DFT results

1. Se2W, niobium substitutional on tungsten (Nb_W) in a sheet, 11.1% Nb: HSE06 vacuum work function 5.59 eV